DFT results

DFT-PBE gives SrLi4CTe [R3m, No. 160] an average volume per atom of 18.1 Å³/atom.
PET-MAD-S 1.6 (machine-learned potential) predicts that InScAl2O6 [P21/c] has an average volume per atom of 10.9 Å³/atom.
AM05 predicts that K2TaNbO6 [P4/mmm, No. 123] has an average volume per atom of 12.7 Å³/atom.
rev-vdW-DF2 gives TiSn2S5Se [P3m1] an average volume per atom of 22.2 Å³/atom.
PET-OMat-S (machine-learned potential) predicts that Ti3P2S3 [P-62m] has an average volume per atom of 17.0 Å³/atom.
PET-OMAD-S (machine-learned potential) gives CaCdZn [Ima2, No. 46] (biaxial ε_∥ = +3%, (001) plane) an average volume per atom of 23.3 Å³/atom.
DFT-PBEsol predicts that Si8C5Ge3 [Cm, No. 8] (+1.2% uniaxial deformation along [001]) has an average volume per atom of 13.7 Å³/atom.
DFT-PBEsol gives Co2HfSi2 [I4/mmm, No. 139] (biaxial ε_∥ = +2.4%, (001) plane) an average volume per atom of 13.3 Å³/atom.